Simulation summary

PBEsol+D3(BJ) run on Li2HgTe2 (space group I4/mmm) (remark: doubtful: the gap is so narrow that the bands may be crossed or inverted) finished: theoretical band gap = 0.03 eV
PBEsol+DMFT run on TiTaMnPt (space group F-43m) finished: largest lasting moment of a d shell in the paramagnet = 0.722 μB, largest instantaneous moment of a d shell = 2.043 μB, mass enhancement of the quasiparticles = 1.322
PET-OMat-S (machine-learned potential) run on Ni2Ga2Pb (space group P-3m1) finished: lowest optical phonon at the zone centre (negative if imaginary) = 63.62 cm⁻¹
SevenNet-0 (machine-learned potential) run on NbW4 (space group I4/mmm) finished: shear modulus (Hill average) = 31.40 GPa, Young's modulus (Hill average) = 90.28 GPa, elastic constant C11 = 315.5 GPa, elastic constant C12 = 234.8 GPa, elastic constant C13 = 209.6 GPa, elastic constant C33 = 259.3 GPa
DFT (PBEsol) run on gallium vanadate (space group I4_1/amd), lattice parameters set to ScVO4 values finished: theoretical band gap = 2.27 eV
PBEsol+D3 run on CsZnAs (space group C2/m) finished: volume = 30.8 Å³ per atom
r²SCAN+D3(BJ) run on La4Se3SCl4 (space group Pm), +2.4% equibiaxial strain in (001) finished: theoretical smallest direct gap = 1.774 eV
HSE06+BSE run on Sr2ThS4 (space group Cmmm) (remark: doubtful) finished: binding energy of the lowest direct exciton = 0.584 eV, energy of the lowest bright exciton = 3.129 eV, refractive index at 589 nm with excitons = 2.337
DD-r²SCANH+SOC run on potassium hexafluoroarsenate (space group R-3), lattice parameters set to KPF6 values finished: theoretical smallest direct gap = 12.62 eV
r2SCAN meta-GGA run on Ca3AuN (space group Pm-3m) finished: density of states within about 0.2 eV of the Fermi level = 0.499 states/eV per atom
DFT (PBEsol) run on Al6PAs2Sb3 (space group P3m1) finished: elastic constant C13 = 33.92 GPa, elastic constant C33 = 124.3 GPa, elastic constant C44 = 29.37 GPa, Poisson's ratio (Hill average) = 0.271, Vickers hardness (empirical estimate) = 5.085 GPa, longitudinal speed of sound in a polycrystal = 5.281 km/s
DFT-LDA run on B2 RuAl (space group Pm-3m), +4.5% shear strain between [001] and [110] finished: lowest optical phonon at the zone centre (negative if imaginary) = 294.4 cm⁻¹
HSE06 hybrid DFT run on Pd2In3 (space group P-3m1), uniaxial strain ε = -1% along [11-20] finished: density of states within about 0.2 eV of the Fermi level = 0.234 states/eV per atom, energy relative to the unstrained cell = 0.625 meV/atom, uniaxial stress, positive in tension = -1.031 GPa
SG4 run on SrCaNBr (space group P-3m1) finished: static dielectric constant = 14.6
HSE12s run on MgYNO (space group P4/mmm) finished: theoretical smallest direct gap = 2.341 eV
EAM (force field) run on WMo8 (space group I4/mmm), +1.2% equibiaxial strain in (100) (remark: without LO-TO splitting) finished: highest zone-center phonon = 250 cm⁻¹
r2SCAN meta-GGA run on Sc2TiO5 (space group Cmcm) finished: lattice constant a = 3.872 Å, lattice constant b = 10.26 Å, lattice constant c = 10.06 Å, density = 3.620 g/cm³, mean distance to the nearest neighbour = 1.968 Å
PBEsol+D3(BJ)-ATM run on lutetium niobate (space group F-43m) finished: theoretical band gap = 4.70 eV
DFT (PBEsol) run on SrCu2O2 (space group I4_1/amd) finished: lowest optical phonon at the zone centre (negative if imaginary) = 51.95 cm⁻¹, mean lattice thermal conductivity at 300 K = 2.262 W/(m K), lattice thermal conductivity across the c axis at 300 K = 2.131 W/(m K), lattice thermal conductivity along the c axis at 300 K = 2.523 W/(m K), mean lattice thermal conductivity at 300 K with a single isotope of each element = 2.269 W/(m K)
r2SCAN meta-GGA run on LaGa2Al2 (space group I4/mmm) finished: resistivity times mean free path, ρλ (along c) = 10.37 10⁻¹⁶ Ω m²
PET-OMAD-S (machine-learned potential) run on Ca2Cu2SiGe (space group P-6m2) finished: shear modulus (Hill average) = 27.55 GPa, Young's modulus (Hill average) = 71.88 GPa, elastic constant C11 = 123.3 GPa, elastic constant C12 = 71.15 GPa, elastic constant C13 = 39.81 GPa, elastic constant C33 = 60.23 GPa
MS-B86bl run on famatinite-type Cu3AsSe4, applied [110]–[001] shear of +3% finished: density of states within about 0.2 eV of the Fermi level = 0.267 states/eV per atom
r2SCAN meta-GGA run on Ag2CdGeS4 (space group I-42m), uniaxial strain ε = +1% along [100] finished: theoretical band gap = 0.93 eV; vs expt.: unstrained Ag2CdGeS4 (orthorhombic, Pna2_1, Pna21): band gap = 2.32 eV
sX-LDA run on half-Heusler titanium cobalt antimonide, -3% uniaxial deformation along [110], cell otherwise fixed finished: theoretical band gap = 0.49 eV